First-principles data

formula & symmetry & case & experiment & functional & result \\
\hline
RuCo8Ni & P3m1 & - & - & GGA-PBEsol & volume 10.7 Å³/atom \\
Hf3Nb5N8 & Fmm2 & - & - & GGA-PBEsol & longest distance from N to its first shell of neighbours 2.235 Å \\
LiTlGe & P63mc & - & - & PET-MAD-S 1.6 (machine-learned potential) & volume 22.2 Å³/atom \\
NbWMo2S8 & Cm & at 4.5 GPa & - & PBE+D3(BJ) & longest distance from Mo to its first shell of neighbours 2.399 Å; change in volume -6.286 % \\
manganese aluminium boride MAB phase & Cmmm & -1.6% uniaxial strain along [100] & - & PET-OMat-S (machine-learned potential) & energy relative to the unstrained cell 2.832 meV/atom; uniaxial stress, positive in tension -6.325 GPa \\
wurtzite cadmium(II) telluride & P63mc & +1.6% biaxial strain in the (0001) plane & - & GGA-PBE & energy relative to the unstrained cell 1.472 meV/atom; mean in-plane stress, positive in tension 1.044 GPa \\
Pb2Pd3Ga & R-3m & - & - & PET-MAD-S 1.6 (machine-learned potential) & lowest optical phonon at the zone centre (negative if imaginary) -33.69 cm⁻¹ \\
fcc aluminium & - & - & bulk modulus = 72.2 GPa (isothermal) & EAM (force field) & bulk modulus 75 GPa \\
Ba4PdO6 & R-3c & +2.4% biaxial strain in the (10-10) plane & - & r²SCAN & lattice constant c 13.01 Å; density 6.330 g/cm³; mean distance to the nearest neighbour 2.320 Å; shortest distance from Ba to its first shell of neighbours 2.642 Å; longest distance from Ba to its first shell of neighbours 3.022 Å; strain normal to the (10-10) plane -1.872 % \\
InAgP2O6 & C2 & - & - & PBE+D3 & formation energy -1.53 eV/atom \\
thorium monosilicide (ThSi) & Pnma & - & - & GGA-PBEsol & elastic Debye temperature 248.7 K \\
MnFeCo & P3m1 & +2.4% uniaxial strain along [11-20] & - & MACE-MPA-0 (machine-learned potential) & volume 10.9 Å³/atom \\